amorphous InGaZnO4, In atom (neighbours O at 2.04, 2.11 and 2.12 Å; H at 1.71 Å; nearest metal In at 3.23 Å; 1.71 Å from the defect) at an O vacancy holding one H (charge -1; as H on metal; the missing O was bonded to 3 In and 1 Zn; nearest metals Zn at 1.6 Å, In at 1.9 Å, In at 2.4 Å, In at 2.4 Å and Ga at 3.5 Å); DFT-r2SCAN (remark: such values missed their lab check, which had only other elements; a learned potential made the glass; metals trap two of the electrons, and in HSE06 such forms are almost never as stable as charge +1); quadrupole coupling C_Q of ¹¹⁵In: -405 MHz; field-gradient asymmetry η: 0.63